Computed values

With TASK on r²SCAN geometries, we obtain for Zn-doped 3C-SiC (F-43m, 7.6×10²⁰ cm⁻³, 1.56% of C sites substituted) (periodic dopants in charge state q = 0, undoped lattice parameters from r2SCAN, w/o SOC) (remark: not checked against measurements) a majority-spin VB edge shift (doped − undoped), lowest split level of -0.114 eV, a majority-spin spectral weight of the lowest VBM sublevel of 86 %, a doping-induced shift of the second-lowest level of the split valence band edge (majority spin) of 1.521 eV and a spectral weight of the second-lowest-energy component of the split valence band maximum in the majority-spin channel of 10 %.
With TASK on r²SCAN geometries, we obtain for H-doped ZnO (P63mc, 1.39% of O sites substituted, 5.9×10²⁰ cm⁻³) (periodic dopants in charge state q = 0, undoped lattice parameters from r2SCAN, w/o SOC) (remark: not checked against measurements) a doping-induced shift of the lowest sublevel of the split valence band edge of -0.285 eV, a spectral weight of the lowest sublevel of the split valence band edge of 11 %, an energy of the second-lowest VBM-derived level in the doped crystal relative to the undoped VBM of 0.011 eV and a VBM spectral weight (second split component from the bottom) of 83 %.
Calculations on crystalline BAs (F-43m) containing 6.25 Cd_B impurities per hundred B sites (2.3×10²¹ cm⁻³) (periodic dopants in charge state q = 0, undoped lattice parameters from r2SCAN, w/o SOC) with TASK on r²SCAN geometries (remark: not checked against measurements) yield a doping-induced shift of the lowest sublevel of the split valence band edge of -1.283 eV, a spectral weight of the lowest sublevel of the split valence band edge of 23 %, an energy of the second-lowest VBM-derived level in the doped crystal relative to the undoped VBM of 0.572 eV and a VBM spectral weight (second split component from the bottom) of 70 %.
With r2SCAN meta-GGA, we obtain for crystalline SiGe (F-43m) containing 6.25 Mn_Si impurities per hundred Si sites (1.5×10²¹ cm⁻³) (neutral dopants arranged periodically in an ordered alloy, fixed undoped r2SCAN cell, without spin-orbit interaction) (remark: not checked against measurements; its carriers are neither clearly free nor bound; the valence band edge is ill-defined) a majority-spin VB edge shift (doped − undoped), lowest split level of -0.606 eV, a majority-spin spectral weight of the lowest VBM sublevel of 39 %, a doping-induced shift of the second-lowest level of the split valence band edge (majority spin) of 0.782 eV and a spectral weight of the second-lowest-energy component of the split valence band maximum in the majority-spin channel of 55 %.
With TASK on r²SCAN geometries, we obtain for SiGe:Mg (F-43m, N_Mg = 7.3×10²⁰ cm⁻³, 3.12% of Ge sites) (neutral dopants arranged periodically in an ordered alloy, fixed undoped r2SCAN cell, without spin-orbit interaction) (remark: not checked against measurements; its carriers are neither clearly free nor bound; the valence band edge is ill-defined) an energy of the lowest minority-spin VBM-derived level relative to the undoped VBM of -0.550 eV, a minority-spin spectral weight of the lowest level of the split valence band edge of 29 %, a doping-induced energy shift of the second-lowest VBM sublevel, minority spin of 0.393 eV and a minority-spin spectral weight of the second-lowest level of the split valence band edge of 68 %.
Calculations on MgZnO2 (Pmc2₁) with 12.5% Zr substitution for Mg (2.6×10²¹ cm⁻³) (ordered alloy host, neutral dopants in a periodic supercell, lattice fixed at undoped r2SCAN values, C_s site, without spin-orbit coupling) with r2SCAN meta-GGA (remark: not checked against measurements; the host is distorted throughout the cell; another form is close in energy, and other methods may prefer it) yield a doping-induced shift of the lowest sublevel of the split valence band edge of -0.439 eV, a spectral weight of the lowest sublevel of the split valence band edge of 29 %, an energy of the second-lowest VBM-derived level in the doped crystal relative to the undoped VBM of -0.047 eV and a VBM spectral weight (second split component from the bottom) of 46 %.
Calculations on GaP:Si (F-43m, N_Si = 7.7×10²⁰ cm⁻³, 3.12% of P sites) (periodic dopants in charge state q = 0, undoped lattice parameters from r2SCAN, w/o SOC) with HSE06 on r²SCAN geometries (remark: not checked against measurements) yield a doping-induced shift of the lowest sublevel of the split valence band edge of -0.661 eV, a spectral weight of the lowest sublevel of the split valence band edge of 9 %, an energy of the second-lowest VBM-derived level in the doped crystal relative to the undoped VBM of 0.191 eV and a VBM spectral weight (second split component from the bottom) of 89 %.